Task: estimate the r2SCAN result for Ni incorporated on the Pb sublattice in tetragonal perovskite TiPbO3.
Answer: unpaired electrons (charge +1) 1, unpaired electrons (charge 0) 0.0, unpaired electrons (charge -1) 1 and local moment on the Ni atom (charge -1, in its PAW sphere) 0.89 μB

Q: What does r2SCAN+rVV10 give for the reaction Sr(acac)* + F* → Sr vacancy + SrF(acac)(g) at a top Sr atom (originally bonded to 7 F) on SrF2 surface with (111) orientation (in-plane supercell area: 1.29 nm2) (remark: not checked against measurements)?
A: The desorption energy of the etch product is 5.89 eV.

Task: estimate the scalar-relativistic CCSD(T) result for an isolated pair of neutral In and Hf atoms (lowest electronic state found, head-on collision, by centre-of-mass energy) (remark: not checked against measurements; lacks spin-orbit coupling, which matters here).
Answer: distance of closest approach (at 30 eV) 1.534 Å and distance of closest approach (at 100 eV) 1.228 Å

Q: What does r2SCAN-D4//PBE0-D3(BJ) give for the gas-phase reaction InBr2 → InBr + Br (remark: not checked against measurements)?
A: The bond dissociation enthalpy at 298 K is 162.0 kJ/mol.

Task: estimate the rev-vdW-DF2 result for the surface reaction cyclo[CCCCHCH]* → CCHCHCC* on a RuAl(100) surface terminated by Al (remark: not checked against measurements).
Answer: reaction energy (each species adsorbed separately) 0.52 eV

Task: estimate the r2SCAN result for an O atom (bonded to 2 In and 1 Ga at 1.86 to 2.26 Å) in amorphous phase of InGaZnO4 (270 K/ps quench) (no defects, quench #5) (remark: such values missed their lab check; a learned potential made the glass).
Answer: quadrupole coupling C_Q of ¹⁷O 5.24 MHz and field-gradient asymmetry η 0.36

Q: What does HSE06-D3(BJ)//r2SCAN+rVV10 give for the reaction Ti(NMe2)4 → Ti(NMe2)3* + NMe2* (Ti(NMe2)4 = tetrakis(dimethylamido)titanium) on amorphous TiO2 with 4.1 OH per nm² (1.46 nm² cell) (remark: not checked against measurements; one patch of a glass that a learned potential made)?
A: The reaction energy (from the separated reactants to the adsorbed products, with the surface annealed) is -2.15 eV.

Task: estimate the ωB97X-D3(BJ) result for gaseous Hhfac⁻ (doublet, anion of: hexafluoroacetylacetone (enol)).
Answer: zero-point energy 2.033 eV

Q: What does HSE06 on r2SCAN geometries give for an O atom (bonded to 2 In and 2 Zn; 2.90 Å from the defect) at an O vacancy holding two H (charge 0; as two H on metals; the missing O was bonded to 2 In and 1 Ga; nearest metals Ga at 1.8 Å, In at 2.1 Å, Zn at 3.0 Å, In at 3.2 Å and Zn at 3.4 Å) in amorphous In-Ga-Zn oxide (In:Ga:Zn = 5:1:6) (remark: such values missed their lab check; a learned potential made the glass; includes a lasting rearrangement of the glass)?
A: The quadrupole coupling C_Q of ¹⁷O is 2.34 MHz.

Q: What does ωB97X-D3(BJ) (ωB97X-V for some structures) give for the gas-phase reaction MoOF4 + Si(NH2)4 → Mo(NHSi(NH2)3)(OH)F4 (second reactant: a molecular model of an amino group; surface modeled: silicon nitride) (remark: a species has a lower, rearranged form)?
A: The reaction entropy at 298 K and 1 bar is -163.8 J/(mol K) and the zero-point contribution to the reaction enthalpy is 1.7 kJ/mol.

Q: What does harmonic transition-state theory on RPBE//rev-vdW-DF2 give for the reaction Al(N(CH3)2)(CH3)* → Al(CH3)* + N(CH3)2* on Mo(321)?
A: The log10 of the forward rate constant in s⁻¹ (200 °C) is 12.6, the log10 of the forward rate constant in s⁻¹ (300 °C) is 12.7, the log10 of the forward rate constant in s⁻¹ (400 °C) is 12.8 and the log10 of the backward rate constant in s⁻¹ (300 °C, per site at unit coverages) is 6.6.

Task: estimate the r2SCAN+rVV10 result for CO adsorbed on Ge(100)-(2×1), with one OH and one H on each dimer, and every OH on the same side of the row (coverage 0.78 per nm², intact) (remark: at best metastable, as a reacted form is lower in r2SCAN+rVV10).
Answer: deformation energy of the surface 0.01 eV, deformation energy of the adsorbate 0.00 eV, interaction energy of the deformed adsorbate and surface -0.23 eV, nonlocal dispersion term of the adsorption energy -0.08 eV, zero-point energy change on adsorption 0.03 eV and highest harmonic wavenumber of the adsorbate 2209 cm-1